Calculated properties

At the ωB97M-V//ωB97X-D3(BJ) level, the gas-phase fragmentation reaction [W(CO)₂(NO)]⁺ → [CO]⁺ + W(CO)(NO) (remark: not checked against measurements) shows a dissociation energy at 0 K of 9.27 eV.
According to DFT (r2SCAN), an In atom (with a share of the trapped electrons; neighbours O at 2.21, 2.31 and 2.37 Å; nearest metal In at 3.52 Å; 2.91 Å from the defect) at interstitial H (charge -1; as a hydroxyl; nearest metals Ga at 2.4 Å, Zn at 2.7 Å, In at 2.7 Å, In at 2.9 Å and Ga at 2.9 Å) in low-density amorphous structure of InGaZnO₄ at 4.75 grams per cubic centimetre (remark: a learned potential made the glass; it may ionize in a larger cell; metals trap two of the electrons, and in HSE06 such forms are almost never as stable as charge +1) has a defect-induced increase in the s-electron population of the atom's sphere of 0.31.
According to HSE06 ΔSCF on r²SCAN geometries, a Zn atom (with a share of the trapped electrons; neighbours O at 1.99, 2.06 and 2.14 Å; nearest metal Zn at 2.50 Å; 1.78 Å from the defect) at an O vacancy (charge 0; the missing O was bonded to 1 In, 1 Ga and 2 Zn; nearest metals Zn at 1.6 Å, Ga at 1.8 Å, Zn at 1.8 Å, In at 2.9 Å and Zn at 3.4 Å) in a-In–Ga–Zn–O with cation ratio In:Ga:Zn = 2:1:2 (remark: not checked against measurements; a learned potential made the glass) has a Zn 2p chemical shift in binding energy, referenced to the average of all Zn sites in the defect-free film of 0.00 eV.
According to optB88-vdW//rev-vdW-DF2, Mo(CH₂CHCH₂)(ad) + O(ad) → Mo(ad) + CH₂CH(CH₂)O(ad) on Mo(110) (remark: this method puts whole depositions too far uphill) has a ΔE_r (each adsorbed species calculated separately) of 1.75 eV.
According to ωB97M-V//ωB97X-D3(BJ), gaseous As(OMe) (name: methoxoarsenic) has an As 4p contribution to the orbital from which the electron is removed in vertical ionisation of 80 %, an O 2p contribution to the orbital from which the electron is removed in vertical ionisation of 17 % and a r_rms of the orbital vacated on vertical ionisation of 1.6 Å.
At the r²SCAN+rVV10 level, the band of the symmetric N-H stretch of weakly hydrogen-bonded NH2 bonded to Si (one mode per cell) on amorphous Si₃N₄ with 4.3 NH₂/nm² and 4.3 NH/nm² (1.2 nm² cell) (remark: such values missed their lab check in r2SCAN+rVV10; one small patch, and a learned potential made the glass) shows a band position (harmonic approximation) of 3444 1/cm and a harmonic freq. (deuterated, H → D) of 2492 1/cm.
At the HSE06 ΔSCF on r²SCAN geometries level, Zrᵢ in monoclinic zirconium oxide (No. 14) (charge 0, atom: O with 4 Zr at 2.14 to 2.22 Å, 2.2 Å from the defect) (remark: such values missed their lab check) shows an oxygen 1s core-electron binding energy minus its value at the same site in the defect-free lattice of 0.11 eV and an O 1s XPS chemical shift vs. the mean of all oxygen sites in the defect-free crystal of -0.14 eV.
According to ωB97M-V/SMD//B3LYP-D4, the transition state in the aqueous cleavage of the Sc-N bond of Sc(OH)2(H2O)-NHSc(OH)2(H2O) (a cluster model of ScN) by OH⁻ (3 further explicit waters, etchant at 1 mol/L, hydrolysis; at this point: Sc-N breaks and H transfer) has a Sc–N(leaving group) Wiberg bond index of 0.14, an IAO atomic charge at the Sc centre of 1.35 e and a net atomic charge of the leaving N from IAO population analysis of -1.02 e.
According to rev-vdW-DF2, Al(CH3O)(CH3)2 adsorbed on Al-terminated Al3Ta(110) (remark: this method missed its lab check) has an energy of adsorption (negative = exothermic) of -2.00 eV and a formation energy referenced to solid Al and gas-phase CH₄, H₂O and H₂ of -0.34 eV.
According to r²SCAN + SOC + Boltzmann transport with a constant relaxation time, Heusler Ni₂HfGa (r2SCAN structure) (remark: the same calculation in r2SCAN missed its lab check on Hall coefficients for a constant mean free path; the mean Hall coefficient's sign depends on the scattering that is assumed) has an ordinary low-field Hall coefficient R_H at 295 K (negative for electrons) of 0.193 ×10⁻¹⁰ m³/C.
According to r²SCAN+rVV10, the reaction O-H* + MoO2Cl2 → O-MoO2Cl* + HCl at a full inhibitor layer of aniline (bound by aniline + OH* → C6H6N* + H2O; 4.2 per nm²), less one molecule per cell, on amorphous HfO2 with 6.7 OH per nm² (1.19 nm² cell) (remark: not checked against measurements; a higher saddle may lie on the way; one patch of a glass that a learned potential made) has a transition-state level, with the zero of energy at the separated reactants of -0.03 eV, an activation energy from the adsorbed state of 1.26 eV and a ΔE_TS, inhibited minus uninhibited surface, each at its best site of 1.09 eV.
At the r²SCAN+rVV10 level, a cluster of 3 Au atoms on a WSe₂ monolayer (lowest heaped or upright form) shows a min. d(Au–Au), intracluster of 2.55 Å, a shortest bond length to surface Se of 2.48 Å, a net Bader charge of the cluster of -0.20 e, a cluster net spin magnetic moment from Hirshfeld analysis of 0.7 Bohr magnetons and an adhesion energy relative to the free cluster frozen in its supported geometry (positive = bound) of 2.15 eV.
At the r²SCAN+rVV10 level, the etch step (*Si)3SiF + H2O(g) → (*Si)3Si(OH) + HF(g) (H2O replacing F) on F-terminated Si(111) (one F per surface Si atom) (1.15 nm² cell) (remark: not checked against measurements) shows an energy change on adsorption of the intact reactant (negative if bound) of -0.29 eV, a relative energy of the separated products (separated reactants = 0) of 0.27 eV, an adsorbed product complex energy with respect to the isolated reactants of -0.02 eV and a desorption energy of the gas-phase product of 0.29 eV.
According to DFT (PBEsol), the band of the bend of OH bonded to two Al (the higher in wavenumber of 2 such; 4 modes per cell) at the reacting site before the step O-H* + Hf(OMe)4 → O-Hf(OMe)3* + MeOH on hydroxylated α-Al2O3(0001), with 15.3 bridging OH per nm² (1.4 nm² cell) (remark: not checked against measurements; rough, from few k-points) has an in-plane infrared intensity I_x + I_y per cell of 450 km/mol.
According to HISS, substitutional F at the O site in a-InGaZnO with In:Ga:Zn = 1:1:2 (at an O site originally bonded to Zn at 1.97 Å, Zn at 2.07 Å, In at 2.13 Å, In at 2.29 Å) (remark: a learned potential made the glass; not checked against measurements; one site in one model; the ion has left its site, so it's more like an interstitial near a neutral vacancy; includes a lasting rearrangement of the glass) has a charge-state transition level (+/-) under the CBM of -0.40 eV.
According to r²SCAN-D4//ωB97X-D3(BJ), gaseous ReO(NMe2)⁺ (quartet, cation of: (dimethylamido)oxorhenium) (remark: the doublet is spin-contaminated, so the true gap may differ much) has a ΔE_elec (doublet − quartet) of 0.33 eV.
At the LAK on r²SCAN geometries level, an O atom (bonded to 2 Ga and 1 Zn; 2.79 Å from the defect) at an O vacancy holding one H (charge +1; as H on metal; the missing O was bonded to 1 Ga and 2 Zn; nearest metals Ga at 1.7 Å, Zn at 1.9 Å, Zn at 2.9 Å, Ga at 3.4 Å and Zn at 3.4 Å) in a-In–Ga–Zn–O with cation ratio In:Ga:Zn = 1:1:4 (remark: such values missed their lab check; a learned potential made the glass) shows a ¹⁷O quadrupolar coupling constant C_Q of 4.60 MHz.
According to RPBE + transition-state theory with r²SCAN vibrations, a single Si vacancy at the Si-terminated NiSi(101) surface (MnP type) (top atoms shifted to the lowest form found in the cut's own cell) (remark: the same calculation in r2SCAN missed its lab check on pure metals' adatoms; this form of the face wouldn't be stable in equilibrium) has a decimal logarithm of the defect diffusivity in cm²/s for surface migration along [010] at 300 °C of -5.6, a common logarithm of the surface mass-transport product δD (cm³/s) for diffusion along [010] in stoichiometric material at 100 °C of -22.7, a common logarithm of the surface mass-transport product δD (cm³/s) for diffusion along [010] in stoichiometric material at 300 °C of -19.1 and a common logarithm of the surface mass-transport product δD (cm³/s) for diffusion along [010] in stoichiometric material at 400 °C of -18.1.
At the DFT (r2SCAN) level, a Zn atom (bonded to 4 O; to 5 O without the defect; 3.52 Å from the defect) at interstitial H (charge +1; as a hydroxyl; nearest metals In at 2.6 Å, In at 2.7 Å, Zn at 2.9 Å, In at 3.2 Å and In at 3.3 Å) in a-In–Ga–Zn–O with cation ratio In:Ga:Zn = 4:2:3 (remark: not checked against measurements; a learned potential made the glass; without the cell's charged background, about 0.2 eV higher per unit of positive charge; with the core hole its sign may differ) shows a Zn 1s BE shift (initial state only) vs. mean Zn BE of the defect-free film of -0.06 eV and an initial-state chemical shift of the Zn 1s XPS binding energy from the same atom's defect-free value of 0.15 eV.
At the HSE06 at r²SCAN's lattice level, a nearest-neighbor Hᵢ–C_O pair in monoclinic ordered Hf₀.₅Zr₀.₅O₂ (No. 7) (polar orthorhombic phase, Hf and Zr in alternate (001) planes, charge +1, at a 3-fold site of O, C1 symmetry, local vibrational mode: the 2nd highest of 4, a bend or wag of H across its bond to C) (remark: the structure may be metastable in r2SCAN) shows a harmonic wavenumber ν̃ of 1262 1/cm.
At the DFT (r2SCAN) level, an O atom (bonded to 3 In and 1 Zn; 3.03 Å from the defect) at an O vacancy holding one H (charge +1; as H on metal; the missing O was bonded to 1 In and 3 Zn; nearest metals Zn at 1.9 Å, Zn at 2.0 Å, Zn at 2.1 Å, Zn at 2.7 Å and In at 3.0 Å) in In-Zn-O in the amorphous phase (In:Zn at. ratio 1:1) (remark: not checked against measurements; a learned potential made the glass; includes a lasting rearrangement of the glass; without the cell's charged background, about 0.2 eV higher per unit of positive charge; with the core hole its sign may differ) shows an O 1s BE shift (initial state only) vs. mean O BE of the defect-free film of -0.20 eV and an initial-state chemical shift of the O 1s XPS binding energy from the same atom's defect-free value of -0.08 eV.
According to scalar-relativistic CCSD(T), an isolated pair of neutral Al and Pd atoms (lowest electronic state found, relative to the separate atoms) (remark: not checked against measurements) has an interaction energy at a separation of 1.1 Å of 59.35 eV, an interaction energy at a separation of 1.2 Å of 35.93 eV, an interaction energy at a separation of 1.3 Å of 21.41 eV, an interaction energy at a separation of 1.4 Å of 12.30 eV, an interaction energy at a separation of 1.5 Å of 6.515 eV and an interaction energy at a separation of 1.6 Å of 2.808 eV.
At the HISS level, a self-trapped hole center in the peroxide configuration (q = +2) in amorphous In-Ga-Zn oxide (2:1:3 cation ratio) (on atoms within a few Å of an O site at the top of the valence band, originally bonded to Zn at 1.88 Å, Zn at 1.91 Å, Zn at 1.93 Å, Zn at 1.99 Å, Fermi level at the conduction band minimum, against the perfect film) (remark: a learned potential made the glass; not checked against measurements, and a related check on crystals missed; one site in one model) shows a defect formation energy E^f[X^q] for q = +2 of 3.63 eV.
At the ωB97M-V//ωB97X-D3(BJ) level, gaseous BiI (name: bismuth monoiodide) (remark: a ground state's spin is unsure) shows a Bi(6p) character of the attached electron's orbital at the anion's equilibrium geometry of 93 %, an I(5p) character of the attached electron's orbital at the anion's equilibrium geometry of 6 % and an excess-electron orbital RMS radius (optimised anion) of 2.1 Å.